## WIr3 in Pm-3m, No. 221, neutral Ir_W defect, 32 atoms per supercell
r²SCAN results
density of states within about 0.4 eV of the Fermi level: 0.681 states/eV per atom